First-principles data

Task: estimate the PBEsol result for the point defect Ce$_\text{W}$ in bcc wolfram (on 1 of 32 sublattice sites).
Answer: substitution energy 2.47 eV

Task: estimate the SevenNet-0+D3(BJ) (machine-learned potential) result for Lu substituting for Hf (site 2 of 3) in Hf3ZrS5Se3 (space group P3m1) (1 in 9).
Answer: substitution energy -0.04 eV

Q: What does LDA give for the point defect Br$_\text{F}$ (2-fold site) in Rb$_2$TiF$_5$ (space group P4/mmm, no. 123) (on 1 of 20 sublattice sites) (remark: doubtful: it includes the strain energy of another functional's geometry)?
A: The substitution energy is 4.00 eV.

Q: What does r²SCAN+rVV10 give for the point defect Cd$_\text{Sn}$ in romarchite (tin(II) oxide) (on 1 of 16 sublattice sites)?
A: The substitution energy is 0.58 eV.

Q: What does LDA give for N substituting for O in SrRu2O6 (space group P-31m) (1 in 18) (remark: doubtful: it includes the strain energy of another functional's geometry)?
A: The substitution energy is 2.97 eV.

Task: estimate the PBEsol result for the point defect Ta$_\text{W}$ (10-fold site) in WAl$_4$ (space group Cm, no. 8) (on 1 of 6 sublattice sites).
Answer: substitution energy 0.19 eV

Q: What does r2SCAN give for the point defect Po$_\text{S}$ in In$_2$S$_2$Se (space group I4$_1$md, no. 109) (on 1 of 16 sublattice sites)?
A: The substitution energy is 0.90 eV.

Task: estimate the r2SCAN result for the point defect Zn$_\text{Al}$ (9-fold site) in La$_3$Cu$_2$Al$_3$ (space group P2$_1$/m, no. 11) (on 1 of 12 sublattice sites).
Answer: substitution energy 0.21 eV

Q: What does PBEsol give for the point defect Cd$_\text{Zn}$ in CaRhZn (space group C2/m, no. 12) (on 1 of 12 sublattice sites) (remark: doubtful: it relaxed to a cell whose proportions differ from the given one's by over 8%)?
A: The substitution energy is 0.37 eV.

Task: estimate the r2SCAN result for the point defect Y$_\text{Ti}$ in L12 TiPt$_3$ (space group Pm$\bar{3}$m, no. 221) (on 1 of 8 sublattice sites) (remark: doubtful).
Answer: substitution energy -0.78 eV

Q: What does PBEsol give for the point defect Pd$_\text{Rh}$ in MnRh$_2$S$_4$ (space group I4$_1$/amd, no. 141) (on 1 of 8 sublattice sites)?
A: The substitution energy is 0.83 eV.

Q: What does HSE06 give for the point defect Bi$_\text{Te}$ (4-fold site) in InGaSTe (space group Pm, no. 6) (on 1 of 8 sublattice sites) (remark: doubtful: it includes the strain energy of another functional's geometry)?
A: The substitution energy is 1.68 eV.